First-principles data

BKS (force field) gives β-cristobalite SiO₂ in I4̄2d (+1% uniaxial strain along [110]) (remark: doubtful) an energy relative to the unstrained cell of 0.419 meV/atom and a uniaxial stress, positive in tension of 0.823 GPa.
DFT (LDA) gives TaGaO₄ in Cmmm (+1% uniaxial strain along [010]) an energy relative to the unstrained cell of 0.820 meV/atom and a uniaxial stress, positive in tension of 2.454 GPa.
r2SCAN+D3(BJ)-ATM+SOC gives β-AuSe (+1.5% uniaxial strain along [001], other dimensions held) an energy relative to the unstrained cell of 0.835 meV/atom and a uniaxial stress, positive in tension of 0.733 GPa.
DFT-PBEsol gives wurtzite AlN in P63mc (+1% uniaxial strain along [0001]) an energy relative to the unstrained cell of 1.010 meV/atom and a uniaxial stress, positive in tension of 3.187 GPa.
DFT-r2SCAN predicts that Al₄PAs₂Sb in P4̄2m (+1.2% uniaxial strain along [110]) has an energy relative to the unstrained cell of 1.166 meV/atom and a uniaxial stress, positive in tension of 1.308 GPa.
PET-OMAD-S+D3(BJ) (machine-learned potential) gives Ba2AlTaO6 in Fm-3m (+0.5% uniaxial strain along [001]) an energy relative to the unstrained cell of 0.195 meV/atom and a uniaxial stress, positive in tension of 1.002 GPa.
PET-OMat-S (machine-learned potential) gives B19 TiPt in Pmma (+4.5% uniaxial strain along [001]) an energy relative to the unstrained cell of 20.86 meV/atom and a uniaxial stress, positive in tension of 9.233 GPa.
Vashishta (force field) predicts that zinc blende InP in F4̄3m (-2% biaxial strain in the (110) plane) has an energy relative to the unstrained cell of 7.775 meV/atom and a mean in-plane stress, positive in tension of -2.452 GPa.
r2SCAN+D3(BJ) predicts that Cu2ZnSiSSe3 in Cm (+1.6% biaxial strain in the (001) plane, other dimensions held) has an energy relative to the unstrained cell of 5.280 meV/atom and a mean in-plane stress, positive in tension of 2.566 GPa.
vdW-DF gives YFI₂ in P6₃/mmc (-3% biaxial strain in the (11-20) plane) an energy relative to the unstrained cell of 8.303 meV/atom and a mean in-plane stress, positive in tension of -1.588 GPa.
rVV10 gives Li₂TeIBr₅ in Cm (+1% uniaxial strain along [100]) an energy relative to the unstrained cell of 0.292 meV/atom and a uniaxial stress, positive in tension of 0.322 GPa.
vdW-DF-cx predicts that Ge₂As₂Te₅ in P3̄m1 (-0.75% uniaxial strain along [11-20]) has an energy relative to the unstrained cell of 0.354 meV/atom and a uniaxial stress, positive in tension of -0.558 GPa.
rigid-ion Morse (force field) gives thortveitite-type Sc₂Si₂O₇ (+1.5% biaxial strain in the (100) plane) an energy relative to the unstrained cell of 4.998 meV/atom and a mean in-plane stress, positive in tension of 4.523 GPa.
HSE06+D3(BJ) gives SbO₂At in Cmcm (-1% biaxial strain in the (001) plane) an energy relative to the unstrained cell of 2.874 meV/atom and a mean in-plane stress, positive in tension of -2.376 GPa.
vdW-DF2 predicts that AgSnSb in F-43m (+0.75% uniaxial strain along [001]) has an energy relative to the unstrained cell of 0.155 meV/atom and a uniaxial stress, positive in tension of 0.273 GPa.
DFT-PBEsol gives Ag₂SrS₂ in I4₁/amd (-1% uniaxial strain along [110]) an energy relative to the unstrained cell of 0.244 meV/atom and a uniaxial stress, positive in tension of -0.342 GPa.